{"formula": "zinc hafnium oxide (Zn₂HfO₄)", "sg": "Fd3̄m, cubic", "xc": "GGA-PBE", "remark": "doubtful", "harmonic average of the effective mass of holes over crystal directions [m_0]": 1.677}
{"formula": "ordered Ge₀.₅Sn₀.₅I₂", "case": "two-dimensional (2D) nanosheet", "xc": "GGA-PBE", "remark": "doubtful", "harmonic average of the effective mass of holes over crystal directions [m_0]": 1.181}
{"formula": "SiSn", "sg": "R3m", "case": "-3% biaxial strain in the (0001) plane", "xc": "GGA-PBEsol", "remark": "doubtful: the gap is so narrow that the bands may be inverted", "harmonic average of the effective mass of holes over crystal directions [m_0]": 0.122}
{"formula": "Mg₂Hg₂OF₆", "sg": "Pmmn, orthorhombic", "xc": "GGA-PBEsol", "harmonic average of the effective mass of holes over crystal directions [m_0]": 3.334}